| Compound | Space group | System | Functional | Largest local spin magnetic moment μ_spin [μB] |
|---|---|---|---|---|
| ScNiBi | F-43m | on the lattice of YNiBi | LDA | 0.000 |